Task: estimate the r²SCAN result for EuRhIn (Pnma).
Answer: electrons per atom (filled shells, In 5s) 1.1, band centre from the Fermi level (filled shells, In 5s) -5.92 eV, electrons per atom (filled shells, In 5p) 1.8 and band centre from the Fermi level (filled shells, In 5p) -2.58 eV

Task: estimate the r²SCAN+rVV10 result for BaPdPtBi₂ (#11).
Answer: electrons per atom (filled shells, Ba 5p) 6.0, band centre from the Fermi level (filled shells, Ba 5p) -13.72 eV, electrons per atom (filled shells, Pd 4d) 9.4, band centre from the Fermi level (filled shells, Pd 4d) -3.03 eV, electrons per atom (filled shells, Pt 5d) 9.2 and band centre from the Fermi level (filled shells, Pt 5d) -3.08 eV

Task: estimate the r²SCAN+rVV10 result for MgBr2·H2O (Pnma).
Answer: electrons per atom (filled shells, O 2p) 5.1, band centre from the valence band top (filled shells, O 2p) -4.54 eV, electrons per atom (filled shells, H 1s) 0.4, band centre from the valence band top (filled shells, H 1s) -7.34 eV, electrons per atom (filled shells, Br 4p) 5.7 and band centre from the valence band top (filled shells, Br 4p) -1.15 eV

Task: estimate the r²SCAN result for Bi₂(SeO₃)₂(SeO₄) (#15).
Answer: electrons per atom (filled shells, Bi 6s) 1.8, band centre from the valence band top (filled shells, Bi 6s) -7.87 eV, electrons per atom (filled shells, Bi 6p) 1.3, band centre from the valence band top (filled shells, Bi 6p) -3.85 eV, electrons per atom (filled shells, Se 4p) 1.8 and band centre from the valence band top (filled shells, Se 4p) -4.89 eV

Task: estimate the r²SCAN result for ScPd₂Zn₂ (#12).
Answer: electrons per atom (filled shells, Sc 3d) 1.9, band centre from the Fermi level (filled shells, Sc 3d) -2.58 eV, electrons per atom (filled shells, Pd 4d) 9.4, band centre from the Fermi level (filled shells, Pd 4d) -3.50 eV, electrons per atom (filled shells, Zn 3d) 10 and band centre from the Fermi level (filled shells, Zn 3d) -7.46 eV

Q: What does r²SCAN give for La₂Ga₃Ge (#25)?
A: The electrons per atom (filled shells, La 5d) is 2.1, the band centre from the Fermi level (filled shells, La 5d) is -1.90 eV, the electrons per atom (filled shells, La 4f) is 0.1, the band centre from the Fermi level (filled shells, La 4f) is -1.75 eV, the electrons per atom (filled shells, Ga 4s) is 1.0 and the band centre from the Fermi level (filled shells, Ga 4s) is -7.03 eV.

Q: What does r²SCAN give for ZrTaB₃ (#63)?
A: The electrons per atom (filled shells, Zr 4d) is 3.0, the band centre from the Fermi level (filled shells, Zr 4d) is -3.86 eV, the electrons per atom (filled shells, Ta 5d) is 3.9, the band centre from the Fermi level (filled shells, Ta 5d) is -3.31 eV, the electrons per atom (filled shells, B 2p) is 2.5 and the band centre from the Fermi level (filled shells, B 2p) is -4.80 eV.

Task: estimate the r²SCAN result for RbBe₂P₃O₁₀ (#15).
Answer: electrons per atom (filled shells, Rb 4p) 6.0, band centre from the valence band top (filled shells, Rb 4p) -7.83 eV, electrons per atom (filled shells, P 3p) 1.1, band centre from the valence band top (filled shells, P 3p) -5.38 eV, electrons per atom (filled shells, O 2p) 5.0 and band centre from the valence band top (filled shells, O 2p) -2.86 eV

Q: What does r²SCAN give for La₂Rh₂Au (#127)?
A: The electrons per atom (filled shells, La 5d) is 2.1, the band centre from the Fermi level (filled shells, La 5d) is -2.63 eV, the electrons per atom (filled shells, La 4f) is 0.2, the band centre from the Fermi level (filled shells, La 4f) is -2.01 eV, the electrons per atom (filled shells, Rh 4d) is 8.4 and the band centre from the Fermi level (filled shells, Rh 4d) is -2.21 eV.

Task: estimate the r²SCAN result for LaY₆In (#123).
Answer: electrons per atom (filled shells, La 5d) 2.7, band centre from the Fermi level (filled shells, La 5d) -0.95 eV, electrons per atom (filled shells, La 4f) 0.1, band centre from the Fermi level (filled shells, La 4f) -0.55 eV, electrons per atom (filled shells, Y 4d) 2.0 and band centre from the Fermi level (filled shells, Y 4d) -1.01 eV

Q: What does r²SCAN give for Pd₄Cu₃Al (#139)?
A: The electrons per atom (filled shells, Pd 4d) is 9.4, the band centre from the Fermi level (filled shells, Pd 4d) is -3.32 eV, the electrons per atom (filled shells, Cu 3d) is 9.8, the band centre from the Fermi level (filled shells, Cu 3d) is -2.37 eV, the electrons per atom (filled shells, Al 3p) is 2.1 and the band centre from the Fermi level (filled shells, Al 3p) is -4.27 eV.

Q: What does r²SCAN+rVV10 give for Tl₂ZnBr₃Cl (#11)?
A: The electrons per atom (filled shells, Tl 6s) is 2.0, the band centre from the valence band top (filled shells, Tl 6s) is -3.40 eV, the electrons per atom (filled shells, Tl 6p) is 0.8, the electrons per atom (filled shells, Zn 3d) is 10, the band centre from the valence band top (filled shells, Zn 3d) is -5.74 eV and the electrons per atom (filled shells, Br 4p) is 5.5.

Task: estimate the r²SCAN+rVV10 result for Rb₂AuHCl₆ (#139).
Answer: electrons per atom (filled shells, Cl 3p) 5.5 and band centre from the valence band top (filled shells, Cl 3p) -1.74 eV

Q: What does r²SCAN give for Ba₂AuGa₃Al₄ (#115)?
A: The electrons per atom (filled shells, Ba 5p) is 5.9, the band centre from the Fermi level (filled shells, Ba 5p) is -13.42 eV, the electrons per atom (filled shells, Au 5d) is 9.6, the band centre from the Fermi level (filled shells, Au 5d) is -5.07 eV, the electrons per atom (filled shells, Ga 4s) is 1.2 and the band centre from the Fermi level (filled shells, Ga 4s) is -6.48 eV.

Task: estimate the r²SCAN result for Ti₃Fe₂In (#123).
Answer: electrons per atom (filled shells, Ti 3d) 2.9, band centre from the Fermi level (filled shells, Ti 3d) -1.93 eV, electrons per atom (filled shells, Fe 3d) 6.8, band centre from the Fermi level (filled shells, Fe 3d) -2.17 eV, electrons per atom (filled shells, In 5s) 1.1 and band centre from the Fermi level (filled shells, In 5s) -6.43 eV

Q: What does r²SCAN+rVV10 give for RbLaSiSe₄ (#4)?
A: The electrons per atom (filled shells, Rb 4p) is 6.0, the band centre from the valence band top (filled shells, Rb 4p) is -10.35 eV, the electrons per atom (filled shells, La 5d) is 1.7, the electrons per atom (filled shells, La 4f) is 0.2, the band centre from the valence band top (filled shells, La 4f) is -1.04 eV and the electrons per atom (filled shells, Si 3p) is 2.3.

Task: estimate the r²SCAN result for NbIrCuIn (#216).
Answer: electrons per atom (filled shells, In 5s) 1.1, band centre from the valence band top (filled shells, In 5s) -7.06 eV, electrons per atom (filled shells, In 5p) 2.5 and band centre from the valence band top (filled shells, In 5p) -3.67 eV

Task: estimate the r²SCAN result for La4AgAl3 (P4/mmm).
Answer: electrons per atom (filled shells, La 5d) 2.3, band centre from the Fermi level (filled shells, La 5d) -1.71 eV, electrons per atom (filled shells, La 4f) 0.1, band centre from the Fermi level (filled shells, La 4f) -1.02 eV, electrons per atom (filled shells, Ag 4d) 9.8 and band centre from the Fermi level (filled shells, Ag 4d) -4.92 eV

Q: What does r²SCAN give for Sc₃PdPt₂ (#123)?
A: The electrons per atom (filled shells, Sc 3d) is 1.8, the band centre from the Fermi level (filled shells, Sc 3d) is -2.90 eV, the electrons per atom (filled shells, Pd 4d) is 9.3, the band centre from the Fermi level (filled shells, Pd 4d) is -3.60 eV, the electrons per atom (filled shells, Pt 5d) is 9.0 and the band centre from the Fermi level (filled shells, Pt 5d) is -3.90 eV.

Q: What does r²SCAN+rVV10 give for MnCr₂Se₆ (#12)?
A: The electrons per atom (filled shells, Mn 3d) is 5.3, the band centre from the Fermi level (filled shells, Mn 3d) is -3.30 eV, the electrons per atom (filled shells, Cr 3d) is 4.8, the band centre from the Fermi level (filled shells, Cr 3d) is -2.04 eV, the electrons per atom (filled shells, Se 4p) is 4.4 and the band centre from the Fermi level (filled shells, Se 4p) is -2.81 eV.

Task: estimate the r²SCAN result for Sr₅Mo₂N₇ (#2).
Answer: electrons per atom (filled shells, Mo 4d) 4.0, band centre from the valence band top (filled shells, Mo 4d) -4.17 eV, electrons per atom (filled shells, N 2p) 4.4 and band centre from the valence band top (filled shells, N 2p) -2.87 eV

Task: estimate the r²SCAN result for aluminum(III) oxide (Al₂O₃) (#163).
Answer: electrons per atom (filled shells, Al 3p) 0.7, band centre from the valence band top (filled shells, Al 3p) -3.64 eV, electrons per atom (filled shells, O 2p) 5.2 and band centre from the valence band top (filled shells, O 2p) -2.48 eV

Task: estimate the r²SCAN+rVV10 result for SnGe3Te4 (Pmn21).
Answer: electrons per atom (filled shells, Te 5s) 1.8, band centre from the valence band top (filled shells, Te 5s) -11.55 eV, electrons per atom (filled shells, Te 5p) 4.1 and band centre from the valence band top (filled shells, Te 5p) -3.16 eV

Q: What does r²SCAN+rVV10 give for C₅H₆NO₇V₃ (#4)?
A: The electrons per atom (filled shells, C 2p) is 2.6, the band centre from the valence band top (filled shells, C 2p) is -6.23 eV, the electrons per atom (filled shells, O 2p) is 4.8 and the band centre from the valence band top (filled shells, O 2p) is -4.46 eV.